Simulation summary

| crystal | space group | system | method | remark | result |
|---|---|---|---|---|---|
| Ga₂O₃ with an amorphous structure | - | O atom (bonded to 3 Ga; 3.24 Å from the defect) at an O vacancy holding two H (charge +2; as one H on metal and a hydroxyl; the missing O was bonded to 3 Ga; nearest metals Ga at 1.8 Å, Ga at 1.8 Å, Ga at 2.3 Å, Ga at 2.9 Å and Ga at 3.3 Å) | r²SCAN | not checked against measurements; a learned potential made the glass; without the cell's charged background, about 0.2 eV higher per unit of positive charge; with the core hole its sign may differ | initial-state O 1s binding-energy shift (relative to its element's mean in the defect-free film) 0.34 eV; initial-state O 1s binding-energy shift (relative to the same atom without the defect) -0.12 eV |
| tetragonal P42/nmc HfO₂ with Mg and Nb substituting 3.12% and 6.25% of the cations, respectively | - | σ = 0, single SQS configuration, Hf₂₉Nb₂MgO₆₄ | PBEsol | the same calculation in r2SCAN+rVV10 missed its lab check; the cell is held, and may deform if free; functionals disagree widely | mean static permittivity (at fixed strain) 73.7; lowest principal static permittivity (at fixed strain) 18.8; middle principal static permittivity (at fixed strain) 92.2; highest principal static permittivity (at fixed strain) 110.0 |
| clean InN(0001)-(2×2) with In adatoms | - | reaction CH4(g) → CH3* + H* (dissociative adsorption; CH3 goes to the In rest atom and H to the In adatom) at an adatom and the nearest rest atom (bare In and bare In), periodic surface cell, 1.30 nm² | rev-vdW-DF2//r²SCAN+rVV10 | r2SCAN+rVV10 missed its lab check on barriers; its electronic state is in doubt; the path was followed in a higher electronic state; the surface has already gained unpaired spins | activation barrier (from the adsorbed state) 1.70 eV; overall barrier (largest rise from any state to a later one) 1.70 eV |
| rhombohedral antimony tritelluride | - | antimony-site barium (Ba(Sb)) | r²SCAN+rVV10 with HSE06 band edges + a hydrogenic model with r²SCAN's band mass | an unsure finite-size correction; spin-orbit coupling matters here, and is left out; this method missed its lab check | transition level above valence band (0/-1) 0.00 eV; transition level below conduction band (0/-1) 0.43 eV |
| interstitial H near the interface of SiO2 on relaxed Si0.25Ge0.75(001) | - | z = 8.6 Å into Si₀.₂₅Ge₀.₇₅ from interface 1, at charge +1 1 Ge and 1 Si neighbours, at charge -1 1 Si neighbours | r²SCAN | one site in one model; the same calculation in HSE06 missed its lab check | transition level above valence band of Si0.25Ge0.75 (+1/-1) 0.17 eV |
| hydroxylated m-HfO₂(-111) with 2.3 terminal and 2.3 bridging OH groups per nm² | - | reaction O-H* + Cu(hfac)(vtms) → O-Cu(vtms)* + Hhfac (first ligand exchange; vtms = vinyltrimethylsilane), periodic surface cell, 1.31 nm² | rev-vdW-DF2//r²SCAN+rVV10 | not checked against measurements | reaction energy (from the separated reactants to the separated products) 0.71 eV; reaction energy (from the separated reactants to the separated products, at the best site found) -0.02 eV; reaction energy (from the separated reactants to the adsorbed products, before desorption) 0.23 eV; desorption energy of the gaseous product 0.48 eV |
| ZrSiO4 | I41/amd | interstitial F | DD-RSH-CAM | - | distance from the F atom to its nearest neighbour, Si (charge +1) 1.60 Å; distance from the F atom to its nearest neighbour, Zr (charge -1) 2.15 Å |
| amorphous HfO2 on amorphous Al2O3 | - | O atom (bonded to 2 Al at 1.78 to 1.79 Å and 1 Hf at 2.04 Å; 3.3 Å from the defect's centre; 1.0 Å into the amorphous Al2O3 from the interface) at interstitial H (charge +1; 0.6 Å into the amorphous HfO2 from the interface) in a stack | r²SCAN ΔSCF on HSE06 geometries | atoms' shifts narrowly missed their lab check; one small model of the interface; includes a wider rearrangement of the stack | core-level O 1s binding-energy shift (relative to the same atom without the defect) 0.14 eV |
| Zn₀.₆₇Mg₀.₃₃O, layered hexagonal, buckling suppressed by constraint, Sn dopant on 4.17% and compensating V_cation on 4.17% of cation sites | - | σ = 0, single SQS configuration, Zn₂₈Mg₁₆Sn₂O₄₈ | r²SCAN+rVV10 | - | effective coordination number of Zn 4.5; mean bond length of Zn 2.031 Å; effective coordination number of Mg 4.6; mean bond length of Mg 2.023 Å; effective coordination number of Sn 4.8; mean bond length of Sn 2.012 Å |
| grain boundary diffusion of Ti along the Σ5 (310)[001] symmetric tilt grain boundary in fcc Ir | - | - | PBEsol | the same calculation in r2SCAN missed its lab check | segregation energy from its most stable site in bulk Ir (negative if bound) -0.22 eV |
| Ge-Ge bond-breaking attack of OH⁻(aq) on the GeH₂(GeH₃)-GeH₃ cluster model of germanium | - | no further explicit waters, etchant at 1 mol/L, an alternative to the lowest path found, direct path with no adduct | PBE0-D3(BJ)/SMD//B3LYP-D4 | this method missed its lab check; with so few waters the barrier may be far off; ωB97M-V's barriers for Ge and SiGe are far above those from measured etch rates | Gibbs energy barrier at 25 °C (largest rise from the reactants or any minimum reached first) 68.7 kJ/mol |
| anatase titania | I4₁/amd, no. 141 | titanium-site cobalt (Co(Ti)), charge +2, spin 3/2, about C1 symmetry, nucleus: Co with 6 O at 1.76 to 1.93 Å, part of the defect and with the most spin | r²SCAN on HSE06 geometries | transition-metal guests' couplings missed their lab check; a lower, rearranged state exists; the orbital term is left out, and may be large; in a test radical the isotropic part was over 25% off the all-electron value | isotropic ⁵⁹Co hyperfine coupling a -78.8 MHz; axial ⁵⁹Co hyperfine coupling b (A∥ = a + 2b) -28.1 MHz |